## strontium platinum nickel oxide (Sr<sub>2</sub>PtNiO<sub>6</sub>) (R-3, No. 148), (11-20) surface plane, 11.1 Å thin film
HSE06 results
E<sub>vac</sub> − E<sub>CBM</sub>: 5.6 eV

## GdSI (Pmmn, No. 59), sheet, 1L
HSE06+D3(BJ) results
E<sub>vac</sub> − E<sub>CBM</sub>: 3.8 eV

## Cs<sub>2</sub>HOCl, (010) film, ≈9-Å-thick layer with the outermost Cs substituted by Rb, indices in the ordered crystal's lattice basis
LDA results
E<sub>vac</sub> − E<sub>CBM</sub>: 1.8 eV

## manganese bismuth oxide (MnBiO<sub>4</sub>) (I4<sub>1</sub>/amd, No. 141), (110) surface plane, 5.1 Å thin film
r2SCAN results
E<sub>vac</sub> − E<sub>CBM</sub>: 5.5 eV

## CaTiF6, (001) film, about 8 Å thick
r2SCAN results
E<sub>vac</sub> − E<sub>CBM</sub>: 4.7 eV

## indium gallium telluride (InGa<sub>2</sub>Te<sub>3</sub>) (C2/m, No. 12), sheet, 1L
HSE06+D3 results
E<sub>vac</sub> − E<sub>CBM</sub>: 3.4 eV

## Ca<sub>2</sub>AsH (P4/nmm, No. 129), (100) surface plane, 8.7 Å thin film
HSE03 results
E<sub>vac</sub> − E<sub>CBM</sub>: 1.4 eV

## InGaBP<sub>3</sub> (Cm, No. 8), (010) surface plane, 3.7 Å thin film
PBEsol results
E<sub>vac</sub> − E<sub>CBM</sub>: 3.8 eV

## ordered PdSe<sub>0.5</sub>S<sub>1.5</sub> (P2<sub>1</sub>, No. 4), (100) surface plane, 17.3 Å thin film
r2SCAN results
E<sub>vac</sub> − E<sub>CBM</sub>: 4.6 eV

## SnSeTe (Pnma, No. 62), (010) surface plane, 8.1 Å thin film
PBEsol+D3 results
E<sub>vac</sub> − E<sub>CBM</sub>: 4.4 eV

## K2CdSnS4 (C2), (100) surface, 14.2 Å film
r²SCAN+D3(BJ) results
E<sub>vac</sub> − E<sub>CBM</sub>: 3.7 eV

## Hf2TiS5Se (Cm), sheet, 2 layers
r²SCAN+rVV10 results
E<sub>vac</sub> − E<sub>CBM</sub>: 5.6 eV